| Formula | Symmetry | System | Theory | Remark | Result |
|---|---|---|---|---|---|
| W2AgCuAl8 | P312 | - | HSE06 | - | DOS near E_F (about ±0.4 eV) 0.358 states/eV per atom |
| VW3 | Immm | - | HSEsol | doubtful: the average over energy may be far from the value at the Fermi level itself, and can even change the other way | DOS near E_F (about ±0.4 eV) 0.344 states/eV per atom |
| rhombohedral Ca4HfNb3N8 | R-3m | neutral antisite niobium on the calcium sublattice (site 1 of 2), 32-site supercell | r2SCAN | - | DOS near E_F (about ±0.4 eV) 0.324 states/eV per atom |
| cubic Ag3Sn | Pm-3m | cadmium-on-silver substitution, 1 of 24 replaced | HISS | - | DOS near E_F (about ±0.4 eV) 0.255 states/eV per atom |
| orthorhombic copper germanium sulfide | Imm2 | antimony-on-sulfur substitution (next to 3 Cu and 1 Ge), 1 of 15 replaced | HSE06 | - | DOS near E_F (about ±0.4 eV) 0.111 states/eV per atom |
| tetragonal TiCoSi | P4/nmm | - | MN12-L | doubtful: the average over energy may be far from the value at the Fermi level itself, and can even change the other way | DOS near E_F (about ±0.4 eV) 0.606 states/eV per atom |
| trigonal Hf3Co2Ga4 | P3 | - | r²SCAN+rVV10 | - | DOS near E_F (about ±0.4 eV) 0.468 states/eV per atom |
| monoclinic V3Co7 | C2/m | tantalum-on-vanadium substitution (next to 12 Co), 1 of 9 replaced | PBEsol | - | DOS near E_F (about ±0.4 eV) 1.003 states/eV per atom |
| tetragonal ScRh2Ni | P4/mmm | - | HSE06 | - | DOS near E_F (about ±0.4 eV) 0.707 states/eV per atom |
| Ca3Au9Sn2 | C2/m | - | PBEsol | doubtful: it relaxed to a cell whose proportions differ from the given one's by over 8% | DOS near E_F (about ±0.4 eV) 0.379 states/eV per atom |
| monoclinic Pt2Te | C2/m | - | HSE06 | - | DOS near E_F (about ±0.4 eV) 0.370 states/eV per atom |
| orthorhombic Cu3SbSe4 | Pmn2_1 | bismuth-on-selenium substitution (site 1 of 3), 1 of 16 replaced | MS-B86bl | - | DOS near E_F (about ±0.4 eV) 0.420 states/eV per atom |
| rhombohedral Fe6CoGe | R-3m | - | r²SCAN-L | - | DOS near E_F (about ±0.4 eV) 0.647 states/eV per atom; spin polarisation near the Fermi level -34.58 %; maximum local spin moment 2.674 μB |
| monoclinic Pd7Au2 | C2/m | - | r2SCAN | - | DOS near E_F (about ±0.4 eV) 1.448 states/eV per atom; G_Hill 42.03 GPa; VRH Young's modulus 116.8 GPa; ν_VRH 0.390; longitudinal sound speed in the polycrystalline material 4.147 km s⁻¹; shear sound speed (polycrystalline) 1.760 km s⁻¹ |
| tetragonal Y5Si3 | I4/mcm | neutral interstitial nitrogen atom, 32-site supercell | r²SCAN+D3(BJ) | - | DOS near E_F (about ±0.4 eV) 0.885 states/eV per atom |
| monoclinic In5Te6 | C2/m | neutral interstitial carbon atom, 33-site supercell | TASK | - | DOS near E_F (about ±0.4 eV) 0.231 states/eV per atom |
| cubic BaAu4Bi | F-43m | - | rev-vdW-DF2 | doubtful | DOS near E_F (about ±0.4 eV) 0.337 states/eV per atom |
| hexagonal Cs2Mo3As3 | P-6m2 | - | OFR2 | - | DOS near E_F (about ±0.4 eV) 0.559 states/eV per atom |
| triclinic Ca3Ni3Ga8 | P-1 | silicon-on-gallium substitution (7-fold site), 1 of 16 replaced | PBEsol | - | DOS near E_F (about ±0.4 eV) 0.370 states/eV per atom |
| InNiGe | F-43m | neutral Ge-on-In antisite, 24-atom cell | BEEF-vdW | - | DOS near E_F (about ±0.4 eV) 0.385 states/eV per atom |
| monoclinic LaPt2PdSi2 | C2/m | gold-on-platinum substitution, 1 of 8 replaced | HISS | - | DOS near E_F (about ±0.4 eV) 0.338 states/eV per atom |
| Ba2SrCa | F-43m | Sc substituting for Ca, 1 in 8 | r²SCAN+SOC | - | DOS near E_F (about ±0.4 eV) 1.417 states/eV per atom |
| Sc3Ir6Al2Ga19 | P1 | middle pair | HSE06 | - | DOS near E_F (about ±0.4 eV) 0.353 states/eV per atom |
| tetragonal Ti4MoAl3 | P4/mmm | germanium-on-aluminum substitution (site 2 of 3), 1 of 12 replaced | HSE06 | - | DOS near E_F (about ±0.4 eV) 0.538 states/eV per atom |